Calculations on CH2CCH adsorbed on Si-terminated hexagonal MoSi2(10-11) with r2SCAN+rVV10//rev-vdW-DF2 (remark: the same calculation in rev-vdW-DF2 missed its lab check) yield a formation energy (reference species: CH$_4$(g), H$_2$(g)) of 2.97 eV.
With HISS, we obtain for an O vacancy near the interface of HfO2 on Si(001) (3.2 Å into the amorphous HfO2 from interface 2, the lower (001) face of Si against HfO2, at a site bonded to 3 Hf, Fermi level at the VBM of Si, against O2 molecules) (remark: one site in one model; not checked against measurements) a formation energy, charge state +1 of 5.78 eV and a formation energy, charge state 0 of 7.03 eV.
With r2SCAN+rVV10//rev-vdW-DF2, we obtain for CH3N(C)CH3 adsorbed on W(110) (remark: the same calculation in rev-vdW-DF2 missed its lab check) a formation energy relative to CH$_4$(g), NH$_3$(g) and H$_2$(g) of 1.84 eV.
With DFT (r2SCAN), we obtain for a-InGaZnO$_4$:Cl_i (at a site where it rests at charge -1 as a chloride ion, with Cl bonded to Zn at 2.42 Å, In at 2.95 Å, In at 2.96 Å, Fermi level at the conduction band minimum, against ½Cl2) (remark: a learned potential made the glass; not checked against measurements; one site in one model) a formation energy of the defect in the -1 charge state of -0.34 eV.